antiferrodistortive TiSrO3, substitutional Br impurity at the O site (Br_O) (6-fold site), 1 out of 24
functional: MS0
remark: doubtful: it includes the strain energy of another functional's geometry
energy of substitution: 5.86 eV

MoHf2Si2 (space group #127)
functional: LDA
density of states within about 0.4 eV of the Fermi energy: 0.385 states/eV per atom

In4CdZn3La4Mg4 (space group #215)
functional: HSE06
calculated VBM–CBM gap: 0.00 eV

In3BiSe6 (space group #11)
functional: HSE06
calculated VBM–CBM gap: 1.82 eV

Sn2Au2Sr3 (space group #12)
functional: optPBE-vdW
calculated VBM–CBM gap: 0.00 eV

Al2Ga2TeSe5 (space group #1)
functional: PBEsol
reciprocal of the direction-averaged inverse hole effective mass: 0.323 m₀
energy relative to the composition-weighted average of GaAlTe3 and GaAlSe3 in their Cc forms: 10.36 meV/atom

Zn2AgMg (space group #119), (100) face, 8.2 Å thick layer
functional: r²SCAN
work function φ: 3.97 eV

SiSe2 (space group P-4m2), sheet, 2 layers
functional: rVV10
cleavage energy Ecl: 0.35 J/m2